Computed values

Compound; System; Method; Remark; Highest zone-center phonon frequency [cm-1]
CaH2O2; 2D sheet, -3% biaxial strain in its plane; DFT-PBEsol; without LO-TO splitting; 3803